Within DFT (PBEsol), MgCd2Se3 (I-4m2) is found to have a lowest optical phonon at the zone centre (negative if imaginary) of 41.34 cm⁻¹, a mean lattice thermal conductivity at 300 K of 5.314 W/(m K), a lattice thermal conductivity across the c axis at 300 K of 5.855 W/(m K) and a mean lattice thermal conductivity at 300 K with a single isotope of each element of 5.428 W/(m K).

rock-salt lithium chloride was studied in DFT (PBEsol) (remark: doubtful), where its hole mass (harmonic mean over directions) equals 1.109 m_e.

Within WC, GeSi3 (P3m1) (-1.6% biaxial strain in the (0001) plane) is found to have a calculated smallest direct gap of 0.870 eV.

Within DFT (PBEsol), BiCuMg (F-43m) (on the lattice of MgCuSn) is found to have a calculated band gap of 0.00 eV.